DFT results

a-SiO2 with 4.1 surface OH sites per nm², gain peak (mostly the O-H stretch of weakly hydrogen-bonded OH bonded to Si; the higher in wavenumber of 2 such) in the infrared difference spectrum (after less before, reacting groups only, field normal to the surface, 20 cm-1 line width) of the step O-H* + HfCl4 → O-HfCl3* + HCl, slab model with a cell area of 1.5 nm² by r²SCAN+rVV10 (remark: such values missed their lab check in r2SCAN+rVV10; one small patch, and a learned potential made the glass; the product may have lower forms) => harmonic frequency 3747 1/cm
Si(001)-(2×1) slab with the remaining surface sites passivated by hydrogen, gain peak (mostly the symmetric Si-H stretch of SiH3 bonded to Ge) in the infrared difference spectrum (after less before, reacting groups only, field normal to the surface, 20 cm-1 line width) of the step Si2H6(g) → SiH3* + SiH3* (at the two atoms of one dimer (bare Si and bare Ge)), slab model with a cell area of 2.4 nm² by r²SCAN+rVV10 (remark: the product may have lower forms) => harmonic frequency 2202 1/cm